DFT results

[r2SCAN meta-GGA] orthorhombic Zn2TiON2 (space group Cmc2_1, no. 36) (remark: without LO-TO splitting): highest zone-center phonon frequency = 801 cm-1
[HSE06, of the electrons alone, at long wavelengths] monoclinic KNb3O8 (space group P2_1/c, no. 14): birefringence = 0.105, refractive index = 2.067